First-principles data

compound & space group & theory & Ba-projected ⟨ωph⟩ [1/cm] & Mo-projected ⟨ωph⟩ [1/cm] & Te-projected ⟨ωph⟩ [1/cm] \\
\hline
BaMo₃Te₃ & P6₃/m & r2SCAN+rVV10 & 77 & 199 & 109 \\